O interstitial in amorphous In-Ga-Zn-O (In:Ga:Zn = 5:1:6) (at a site where it rests at charge 0 as a peroxide ion, with O bonded to Zn at 2.05 Å, Zn at 2.16 Å, In at 2.22 Å, and O bonded to Zn at 1.94 Å, Zn at 2.24 Å, In at 2.32 Å, Zn at 2.46 Å) was studied in HISS (remark: a learned potential made the glass; not checked against measurements, and a related check on crystals missed; one site in one model), where its E_CBM - E(2-/0) equals 1.10 eV and its E(2-/0) - E_VBM equals 1.92 eV.